First-principles data

Rb2K3NaF6 (No. 12) / r²SCAN / m*_DOS (electrons) 0.53 m0 / N_C (300 K) 9.7e+18 cm⁻³ / CB1–CB2 separation 2.45 eV / effective mass of holes 14 m0 / hole DOS effective mass 31 m0 / VB effective density of states at 300 K 4.3e+21 cm⁻³